Computed values

* initially bare wurtzite ZnO(10-10), then modified (O replaced by 2 Cl: 1.5 per nm²), recoil ejection of Zn from the surface, kick along the outward normal to the Zn atom, which has 2 Zn-O and 2 Zn-Cl bonds to the surface and lies 2.85 Å below the highest atom, 1.34 nm² cell at 0 K, one trajectory after a recoil of 13.85 eV, the departing fragment being the kicked atoms with any ligands that hung on them, less any that have broken away: r2SCAN molecular dynamics rise of the departing fragment (at 67.82 fs) 3.54 Å, rise of the departing fragment (at 81.35 fs) 4.07 Å, rise of the departing fragment (at 93.7 fs) 4.51 Å, rise of the departing fragment (at 110.21 fs) 5.05 Å, rise of the departing fragment (at 128.18 fs) 5.55 Å, rise of the departing fragment (at 147.98 fs) 6.03 Å
* tungsten (110) (clean starting surface, added hydrogen coverage 21.2 nm⁻²), recoil ejection of W from the surface, kick along the outward normal to the W atom, which has 10 W-W and 4 W-H bonds to the surface and lies 1.21 Å below the highest atom, 0.85 nm² cell at 0 K, one trajectory after a recoil of 10.82 eV, the departing fragment being the kicked atoms with any ligands that hung on them, less any that have broken away: r2SCAN molecular dynamics rise of the departing fragment (at 16.19 fs) 0.53 Å, rise of the departing fragment (at 33.79 fs) 1.05 Å, rise of the departing fragment (at 51.39 fs) 1.52 Å, rise of the departing fragment (at 73.39 fs) 2.04 Å, rise of the departing fragment (at 99.79 fs) 2.54 Å, rise of the departing fragment (at 137.19 fs) 3.02 Å
* initially bare monoclinic HfO2(-111), then modified (added HF: 3.1 per nm²), recoil ejection of HfF from the surface, kick along the outward normal to the group HfF as a whole, which has 5 Hf-O bonds to the surface and whose Hf lies 2.23 Å below the highest atom, 1.31 nm² cell at 0 K, one trajectory after a recoil of 25.49 eV, the departing fragment being the kicked atoms with any ligands that hung on them, less any that have broken away: r2SCAN molecular dynamics rise of the departing fragment (at 97.3 fs) 3.51 Å, rise of the departing fragment (at 119.8 fs) 4.02 Å, rise of the departing fragment (at 143.8 fs) 4.50 Å, rise of the departing fragment (at 172.3 fs) 5.02 Å, rise of the departing fragment (at 202.3 fs) 5.51 Å, rise of the departing fragment (at 239.8 fs) 6.01 Å